## GeSe, sheet, +2.25% uniaxial strain along a shortest lattice vector
PBE results
E(ε) − E(0): 2.054 meV per atom
uniaxial stress as force per unit width (positive for tension): 0.734 N/m